Simulation summary

## bare Mo(110) versus amorphous Ta2O5 with 4.7 OH per nm², initial uptake of bis(ethylbenzene)molybdenum with no inhibitor, precursor at 10 Pa
transition-state theory on optB88-vdW//r2SCAN+rVV10 (no better than guessing on published processes) results
remark: r2SCAN+rVV10 missed its lab check on sticking probabilities; first steps on ideal surfaces, not a film's selectivity; one patch of a glass that a learned potential made; the limits are for a further step that takes 1 s or no time; the slab has a lower form; this approach missed its lab check on selectivity; uptake on Mo(110) may be too high; uptake on Ta2O5 may be too low
lower bound on the base-10 logarithm of the uptake rate on Mo(110) relative to Ta2O5 at 150 °C: 0.0
lower bound on the base-10 logarithm of the uptake rate on Mo(110) relative to Ta2O5 at 250 °C: 2.8
lower bound on the base-10 logarithm of the uptake rate on Mo(110) relative to Ta2O5 at 350 °C: 3.3
upper limit of log10(R_Mo(110)/R_Ta2O5) for uptake at 150 °C: 7.4
upper limit of log10(R_Mo(110)/R_Ta2O5) for uptake at 250 °C: 9.7
upper limit of log10(R_Mo(110)/R_Ta2O5) for uptake at 350 °C: 11.2